Within r²SCAN+rVV10, a surface Cu atom (bonded to 9 Cu, and to Sn of the adsorbate; level with the adsorbate-free surface's top heavy atom; one of 2 alike) beside reacted SnCl4 (split into Cl2Sn (on Cu) and 2 × Cl (on Cu)) on bare Cu(111) (coverage 1.14 per nm²) (remark: other products may be lower) is found to have a smallest bond length d(Cu–Cu) of 2.45 Å, a longest Cu–Cu bond length of 2.55 Å and a Cu–Sn bond length to the adsorbate of 2.72 Å.